| Crystal | Theory | Remark | Relative stability of substitutional C (energy above the lowest-energy C state there) [eV] | Relative energy of interstitial C, referenced to the most stable C state there [eV] |
|---|---|---|---|---|
| C diffusion along the Σ3(112)[1-10] symmetric tilt GB in fcc Rh | DFT (r2SCAN) | this method missed its lab check | 1.10 | 0.00 |